* bare W(110) vs. a-SiO2 (4.1 OH/nm²), initial uptake of HfCl4 after the inhibitor 2,2,6,6-tetramethyl-3,5-heptanedione (enol) (100 Pa; a layer with a one-molecule gap in each cell wherever it stays), partial pressure of the precursor: 10 Pa: transition-state theory on r2SCAN+rVV10 (no better than guessing on published processes) (remark: this method missed its lab check on sticking probabilities; first steps on ideal surfaces, not a film's selectivity; one patch of a glass that a learned potential made; the slab has a lower form; this approach missed its lab check on selectivity; uptake on SiO2 may be too low; uptake on W(110) may be too high) log10 of the uptake rate on W(110) over that on SiO2 (150 °C) 0.0, log10 of the uptake rate on W(110) over that on SiO2 (250 °C) 0.0, log10 of the uptake rate on W(110) over that on SiO2 (350 °C) 0.0